First-principles data

LiYbW2O8 in P2/c, neutral vacant Yb site (VYb), 48-atom cell, from the pure elements; DFT-PBEsol (remark: doubtful); formation energy: 11.7 eV
La3LuO6 in R-3, neutral native Lu interstitial (Lu_{i}), 40-atom cell; DFT-HSE06; calculated largest Eg near the Fermi energy: 4.088 eV; calculated energy separation between the highest filled and lowest empty states: 0.108 eV; total spin moment per cell: 1 μ_B; maximum site-projected spin moment: 0.037 μ_B
La2NiGa6(110) in Fm-3m, 6.2 Å film; DFT-PBEsol; D(E) averaged from about 0.2 eV below to about 0.2 eV above EF: 0.714 states/eV per atom
CsBrF in I4/mmm; DFT-HSE06; a-axis length: 4.355 angstrom; c lattice constant: 20.08 angstrom; density: 4.044 g/cm³; mean nearest-neighbour distance: 2.595 angstrom; average distance d_avg from Cs to the 5 nearest atoms: 3.058 angstrom
6R-TaSe2, Ru substituting for Ta (RuTa) (site 1 of 2), 1 in 8; r²SCAN+D3(BJ) (remark: doubtful: the cells may differ in a second way, such as a distortion that only some of them made, so their differences needn't come from the stated change); D(E) averaged from about 0.4 eV below to about 0.4 eV above EF: 0.404 states/eV per atom
Nb3W2 in C2/m; DFT-PBEsol; cell volume per atom: 17 Å^3/atom
Ca4GeTe5 in I4/mmm; DFT-HSE06; 193 nm refractive index: 1.876; extinction coefficient k at 193 nm: 2.043
Al3Ga3S6TeSe2 in Cm; DFT-r2SCAN (remark: doubtful); CBM effective mass: 0.28 m_0